Calculated properties

hydroxylated α-Al2O3(0001) surface with 15.3 bridging OH groups per nm², C atom (in a molecule with no bond to the surface; bonded to 2 N) of intact adsorbed 1,3-dimethylimidazol-2-ylidene, coverage 0.73 per nm² by PBEsol ΔSCF on r2SCAN+rVV10 geometries => C 1s core-level binding energy (CLBE, from the surface's pre-adsorption vacuum level, aligned to one measured peak) 289.94 eV
gas-phase protolysis SiH(N(CH3)2)3 + CH3OH → SiH(N(CH3)2)2(OCH3) + HN(CH3)2 by transition-state theory with Eckart tunneling on r2SCAN-D4//ωB97X-D3(BJ) (remark: the same calculation in ωB97M-V missed its lab check on rates) => log10 of the bimolecular rate constant in cm³/(molecule·s) at 100 °C (high-pressure limit) -22.4, log10 of the bimolecular rate constant in cm³/(molecule·s) at 200 °C (high-pressure limit) -20.9, log10 of the bimolecular rate constant in cm³/(molecule·s) at 300 °C (high-pressure limit) -19.9, log10 of the bimolecular rate constant in cm³/(molecule·s) at 400 °C (high-pressure limit) -19.1
a free-standing (010) film of 6 cation layers cut from polar orthorhombic (Pmn21) HfO2, indexed on a 3.4 × 5.1 × 3.8 Å cell, with 1 H2O taken up on each face per 26 Å² cell by LDA on r2SCAN+rVV10 geometries (remark: the same calculation in r2SCAN+rVV10 missed its lab check) => γ_surf (mean of both faces, relative to the crystal and free H2O at 0 K) 0.32 J/m², adsorption energy per H2O relative to the bare film (negative if favorable) -1.554 eV
alpha-quartz GeO2 (P3121), vacancy of Ge, net spin 0 μB at charge 0 and 1 μB at charge -1, in a metastable form at charge 0 by HISS (remark: it has rearranged away from the named sites; one charge is never the lowest (negative U); this method missed its lab check) => ε(−/0) − E_v 3.94 eV, E_c − ε(−/0) 2.97 eV
Al(N(CH3)2)F2 adsorbed on Al/Ru-terminated RuAl(110) by optB88-vdW//rev-vdW-DF2 (remark: the same calculation in rev-vdW-DF2 missed its lab check on binding energies) => ΔG of adsorption at 200 °C and a pressure of 10 Pa, harmonic adsorbate model -0.94 eV, ΔG of adsorption at 300 °C and a pressure of 10 Pa, harmonic adsorbate model -0.66 eV, ΔG of adsorption at 400 °C and a pressure of 10 Pa, harmonic adsorbate model -0.37 eV
Zn3MgSe4 (P-43m, #215), Zr atom occupying a Zn lattice site, an ordered alloy by DD-RSH-CAM => closest zirconium–selenium distance, charge state +2 2.54 Å, Zr dopant offset from the lattice site at q = +2 0.01 Å, closest zirconium–selenium distance, charge state +1 2.60 Å, Zr dopant offset from the lattice site at q = +1 0.01 Å, closest zirconium–selenium distance, charge state 0 2.65 Å, Zr dopant offset from the lattice site at q = 0 0.01 Å
Si-C bond scission in Si(OH)F2-CH3 (low-k SiCOH cluster model) by aqueous OH⁻ in the presence of N(CH3)4⁺, 3 further explicit waters, etchant at 1 mol/L, its parts already together, associative path by PBE0-D3(BJ)/SMD//B3LYP-D4 (remark: this method missed its lab check; the change with temperature is unreliable) => log10 of the reaction rate per bond in 1/s from the Eyring equation at 80 °C with the preassociated etchant complex at 1 M -7.9
bilayer ZnCl2 with CdI2-type layers stacked antiparallel in AbC AcB order, sites lettered from the bottom, anions in capitals by DFT-LDA (remark: not checked against measurements) => valence band edge E_v relative to the vacuum above the top surface -7.782 eV, conduction-band minimum (CBM) measured from the upper-surface vacuum level -3.332 eV
the reaction Mo(CH2CHCH2)Cp(CO)2(g) + 21/2 O2(g) → Mo(s) + 8 CO2(g) + 2 CO(g) + 5 H2O(g) by CCSD(T) with measured sublimation enthalpies => Δ_rH(298 K) -45.84 eV
bare Co(0001), surface Co atom (bonded to 9 Co, and to Hf of the adsorbate; 0.1 Å below the adsorbate-free surface's top heavy atom; one of 2 alike) beside intact adsorbed HfF4, coverage 1.19 per nm² by r2SCAN on r2SCAN+rVV10 geometries => Q_Bader of Co (ground state) -0.23 e, net Bader charge of the core-ionized cobalt atom, core-hole charge included -0.30 e, Co local magnetic moment (spin part, ground state) 1.74 μ_B, μ_spin(Co) with the core hole 0.45 μ_B
diamond-cubic Ge (Fd-3m, #227), P substitutional paired with a Sn substitutional, at the measured lattice, charge +1, atom: Sn with 1 P at 2.56 Å and 3 Ge at 2.59 to 2.60 Å, part of the defect by PBEsol ΔSCF on r2SCAN geometries (remark: such values missed their lab check, which had only other elements; one k-point can split like atoms by about 0.3 eV) => Sn 3d BE shift referenced to the tin-on-germanium defect with charge 0 0.53 eV
pristine NiO(100) surface, reaction NiCl2(py)* + 2 H* (on O) → Ni vacancy holding 2 H + NiCl2(py)(g) (py = pyridine) at a top Ni atom (originally bonded to 5 O), 1.38 nm² cell by r2SCAN+rVV10 (remark: not checked against measurements) => energy cost of releasing the etch product from the surface into the gas phase 3.24 eV
cyclic C(CH3)(SiH2)CHCHCHCH adsorbed on the Si-terminated HfSi(210) surface (lattice parameters b < c < a) by r2SCAN+rVV10//rev-vdW-DF2 (remark: the same calculation in rev-vdW-DF2 missed its lab check) => E_f [CH4(g)/SiH4(g)/H2(g) reference] 5.76 eV
clean Ag(111), ordered monolayer of the alkyne C8H6 (R-C≡CH → RCC* + ½ H2, R = phenyl), 3.47 molecules per nm², 1 per cell by BEEF-vdW on rev-vdW-DF2 geometries (remark: this kind of calculation missed its lab check; such changes were mostly too negative) => ΔΦ -1.00 eV
Ti (P6_3/mmc, #194), loosely packed step along the [1-100] direction on the (0001) facet, unreconstructed, one layer high, from the vicinal (11-29) surface with terraces 6.5 Å wide, mean of two alternating steps by DFT (PBEsol) (remark: such dipoles came out smaller than the few measured ones) => dipole moment per step-edge period μ_step (positive for a work function decrease) 0.708 D
decomposition of adsorbed Rh(CH2CHCH2)3 to adsorbed Rh(CH2CHCH2)2 and adsorbed CH2CHCH2 on the Rh(100) surface by r2SCAN+rVV10//rev-vdW-DF2 (remark: the same calculation in rev-vdW-DF2 missed its lab check; a bond is so stretched that an adsorbate may be little more than its pieces; the path may not begin at the reactant's pose; it probably has a faster way to split; the saddle is mainly another motion than the bond's breaking; the top lies below the separated reactants or products) => transition-state energy relative to the adsorbed reactant -0.15 eV
amorphous In-Ga-O with In:Ga = 1:5, O atom (bonded to 1 In and 2 Ga; 3.34 Å from the defect) at interstitial H (charge -1; as a hydroxyl; nearest metals Ga at 2.6 Å, Ga at 2.6 Å, Ga at 2.8 Å, Ga at 2.8 Å and In at 3.0 Å) by r2SCAN meta-GGA (remark: such values missed their lab check; a learned potential made the glass; the structure isn't a minimum in HSE06; metals trap two of the electrons, and in HSE06 such forms are almost never as stable as charge +1; includes a lasting rearrangement of the glass) => ¹⁷O QCC (C_Q) 4.77 MHz, asymmetry parameter η of the electric field gradient tensor 0.26
elementary step *WF6 + *Si(CH3)3 → *WF5 + *SiF(CH3)3 on the W(110) surface by rev-vdW-DF2 (remark: this method missed its lab check; an adsorbed state has a lower form, perhaps behind a barrier; the path may rise further; a lower path, on which other bonds change too, may exist; only an estimate, as no saddle converged; further bonds break past the saddle) => activation energy E_a (reference: reactants adsorbed separately) 0.65 eV
slab model of the monoclinic Hf0.5Zr0.5O2 (-111) surface (P21/c, free-standing, 6 cation layers), Hf and Zr in alternate planes, bare, doped with 2 Ga for Hf and 1 O vacancy per 44 Å² cell, dopants in the second cation layer by one-shot HSE06 on r2SCAN+rVV10 orbitals and geometries (remark: not checked against measurements; includes a move of the O vacancy to the surface) => Ga solution energy with β-Ga2O3 as the Ga source and monoclinic HfO2 as the sink 1.013 eV per Ga
reaction Ru(EtCp)(dmpd)* → Ru(CH3C(CH)CHC(CH2)CH3)(EtCp)* + H* on Ru(10-15) precovered with 11.8 H per nm², 1.69 nm² cell, dmpd: 2,4-dimethylpentadienyl by rev-vdW-DF2 (remark: this method missed its lab check on clean surfaces' barriers) => transition-state energy relative to the adsorbed reactant 0.17 eV, E_TS − E(gas-phase reactant) -2.64 eV, E_TS(covered) − E_TS(clean), both relative to the gas phase 1.17 eV
amorphous HfO2 on amorphous Al2O3, O atom (bonded to 2 Al at 1.74 to 2.12 Å and 1 Hf at 1.99 Å; 0.5 Å into the amorphous Al2O3 from the interface) in a stack by HSE06 ΔSCF (remark: atoms' shifts narrowly missed their lab check; one small model of the interface) => ΔE_B(O 1s) referenced to the average line position inside the a-Al2O3 layer 0.13 eV
CoAl (Pm-3m), in tension along [100], other stresses relaxed by r2SCAN meta-GGA (remark: run without spin, though a magnetic state lies lower at the highest stress; past the first instability in r2SCAN) => lateral strain normal to both the tensile axis and [010] at 57.5% elongation -11.0 %, lateral strain normal to both the tensile axis and [010] at 60% elongation -11.1 %, lateral strain normal to both the tensile axis and [010] at 62.5% elongation -11.3 %, lateral strain normal to both the tensile axis and [010] at 65% elongation -11.5 %, lateral strain normal to both the tensile axis and [010] at 67.5% elongation -11.5 %, lateral strain normal to both the tensile axis and [010] at 70% elongation -11.7 %
A-type La2O3, F atom occupying an O lattice site paired with a Ge atom occupying a La lattice site, charge -1, spin 1/2, on the O site with 4 La at a mean 2.39 Å, about C1 symmetry, nucleus: O with 1 Ge at 1.93 Å and 3 La at 2.37 to 2.56 Å, 1.93 Å from the atom with the most spin by r2SCAN on HSE06 geometries (remark: this charge is never the stable one; in a test radical the isotropic part was over 25% off the all-electron value) => isotropic part of the ¹⁷O hyperfine tensor -14.2 MHz, anisotropic ¹⁷O hyperfine coupling constant b (A∥ = a + 2b) -10.5 MHz
organosilicate glass (SiCOH) with CH2 as a quarter of its bridges (modelled as Si32C16O48H32), reaction Si-O + CH3OH → Si-OCH3 + H-O of one molecule with one Si-O bond, at one 1.62 Å bond picked as typical, with the attacked Si bonded to 3 O and 1 C, and the leaving O to 2 Si at an angle of 143° to the bond by r2SCAN on r2SCAN+rVV10 geometries (remark: barely checked against measurements; the glass is a bond-switching model; probably about 0.2 eV too low, to judge by coupled cluster on molecules; a higher saddle may lie on the way) => E_TS (vs. free gas + empty glass) 2.04 eV, E_TS − E(lowest state of the molecule beside the bond) 2.35 eV